Simulation summary

FrSrF3 in Pm-3m, neutral F vacancy, 35-atom cell / r2SCAN / mean outward relaxation of the nearest neighbours around the defect -0.004 Å / largest host-atom relaxation distance 0.112 Å
rhombohedral Al7As6Sb in R3m, neutral Al monovacancy (site 2 of 7), 42-atom supercell / r2SCAN / mean outward relaxation of the nearest neighbours around the defect -0.502 Å / largest host-atom relaxation distance 2.052 Å